| Compound | Case | Theory | Remark | Segregation energy from a substitutional site in bulk Ru (negative if bound) [eV] |
|---|---|---|---|---|
| aluminum impurity at the (10-11)[1-210] symmetric tilt boundary in hexagonal close-packed ruthenium | substituting on the most compressed Ru site, one solute atom per 0.66 nm² | r²SCAN | this method missed its lab check | -0.51 |